Calculated properties

Formula & Space group & Case & Method & Remark & Calculated bandgap [eV] \\
\hline
orthorhombic Tl6Co5Mn & Cmmm & +2% (001) biaxial strain & HSE06 & - & 0.00 \\
tetragonal PdLa2BaO5 & P4/mbm & - & Hartree-Fock & - & 12.46 \\
MgWN2 & P63/mmc & +2% biaxial strain in the (0001) plane, other dimensions held & MN12-SX & - & 1.26 \\
monoclinic W3Se3S2Te & Cm & - & HSE06+D3(BJ) & - & 1.26 \\
monoclinic Cd5SnS3TeSe2 & Cm & - & HSE06 & - & 0.00 \\
Co7Ni5 & Pmm2 & +1% uniaxial strain along [001] & HSE06 & doubtful: the cell isn't fully relaxed & 0.00 \\
rhombohedral Zn3AuZr2 & R-3m & - & SOGGA11 & - & 0.00 \\
orthorhombic SnZrSr2O6 & Pmm2 & - & HSE06 & - & 5.42 \\